formula	symmetry	functional	result
MgAu4Al2	P63/mmc	r2SCAN	small-sphere absorption in water over the 400–700 nm range 11 μm²/μm³; small-sphere absorption in water over the 700–1350 nm range 2.9 μm²/μm³
SnK2I2Br2	C2/m	HSE06	calculated energy band gap 2.8 eV
CuNiBaSi	P-6m2	r2SCAN	mean atomic volume 20 A^3/atom
ludwigite-type Ni2GaO5B	-	r2SCAN+U	electron mass parallel to the c-axis 2.1 m₀; conduction-band effective mass along b 21 m₀; m_e*[100] 38 m₀
Sn2Zn2Mg2La	R-3m	r2SCAN	calculated energy band gap 0.0 eV
Ir2RhScB2	Cmmm	r2SCAN	mean net atomic charge of Sc from Bader analysis 1.59 e; mean net atomic charge of Rh from Bader analysis -0.40 e; mean net atomic charge of Ir from Bader analysis -0.67 e; mean net atomic charge of B from Bader analysis 0.08 e
Sr3BiAs	P21/c	r2SCAN shifted to the HSE06 gap + SOC	calculated absorption threshold measured from the band-gap energy 0.30 eV; direct absorption onset at α = 10 μm⁻¹ 1.51 eV; direct contribution to the absorption coefficient at 589 nm 22 per μm; photovoltaic efficiency limit of a 0.5 μm film from direct optical transitions 20.0 %
GaMnCoO4	P4_122	r2SCAN+U	basal-plane hole effective mass 4.8 m₀; m_h* (∥ c) 20 m₀
Hg3UTe2Br6	C2/m	r2SCAN+U	saturation magnetic polarisation J_s 0.054 T
Sr2PO4Cl	Pbcm	r2SCAN	⟨V_Bader⟩(Sr) 17.1 Å^3; ⟨V_Bader⟩(P) 2.8 Å^3; ⟨V_Bader⟩(O) 16.1 Å^3; ⟨V_Bader⟩(Cl) 31.8 Å^3
NiRb2Cl6	Fm-3m	r2SCAN+U+rVV10	calculated minimum vertical gap between the valence and conduction bands 0.70 eV
In3ZnPt12	P4/mmm	r2SCAN	electronic DOS at the Fermi energy 0.82 per eV per atom
Ba4AuIn3	P4/mmm	r2SCAN	bulk resistivity times mean free path along the axis where the product is largest 47.2 ×10⁻¹⁶ Ω m²
GaMoCo2	Fm-3m	r2SCAN	mean net atomic charge of Co from Bader analysis -0.32 e; mean net atomic charge of Mo from Bader analysis 0.50 e; mean net atomic charge of Ga from Bader analysis 0.14 e
NH4Cl·NH3	Pca21	r2SCAN+rVV10	calculated minimum vertical gap between the valence and conduction bands 5.25 eV
La4IrS3	Cmmm	r2SCAN+rVV10	La 5d PDOS at E_F (states/eV/La atom) 0.95; La 4f PDOS at E_F (states/eV/La atom) 0.097; Ir 5d PDOS at E_F (states/eV/Ir atom) 0.25; S 3p PDOS at E_F (states/eV/S atom) 0.059